Calculated properties

HfPt3Se4Te4 (P3m1) was studied in r2SCAN+D3(BJ), where its lattice constant a equals 7.681 Å, its density equals 8.853 g/cm³, its mean distance to the nearest neighbour equals 2.594 Å and its mean spacing of the layers equals 5.838 Å.

Within PBE, the (110) surface of Hf4ZrC5 (C2/m) (9.3 Å film) is found to have a work function of 3.6 eV.